DFT results

| compound | case | method | remark | result |
|---|---|---|---|---|
| additional C atom in a-Ta50C25N25 | in one cell, at the most stable site, with nearby atoms Ta 2.21, Ta 2.22, Ta 2.30, Ta 2.30, Ta 2.31, Ta 2.35 Å away, without zero-point energy | PBEsol on rescaled r²SCAN geometries | not checked against measurements; a learned potential made the glass | per-atom solution energy at the ground-state site, relative to diamond -0.49 eV |
| additional C atom in a-Ti35Si22N43 | in one cell, at the most stable site, with nearby atoms Si 1.85, Si 1.85, Si 1.86, Si 1.88 Å away, without zero-point energy | PBEsol on rescaled r²SCAN geometries | not checked against measurements; a most stable site has a host atom moved to another place, and a lower one may have been missed; a learned potential made the glass | per-atom solution energy at the ground-state site, relative to diamond -0.18 eV |
| additional O atom in a-TiN | in one cell, at the most stable site, with nearby atoms Ti 1.94, Ti 1.94, Ti 2.01 Å away, without zero-point energy | RPBE on rescaled r²SCAN geometries | not checked against measurements; the glass itself settled at a site, which makes this unsure; a most stable site has a host atom moved to another place, and a lower one may have been missed; a learned potential made the glass | solution energy per atom at the most stable site relative to triplet O2 gas -4.47 eV |
| an extra F atom in amorphous Ti47N33O20 | in one cell, at the most stable site, with nearby atoms Ti 2.07, Ti 2.15, Ti 2.17 Å away, without zero-point energy | RPBE on rescaled r²SCAN geometries | not checked against measurements; the glass itself settled at a site, which makes this unsure; a most stable site has a host atom moved to another place, and a lower one may have been missed; a learned potential made the glass | solution energy E_sol at the lowest-energy site (per atom, referenced to F2 gas) -4.35 eV |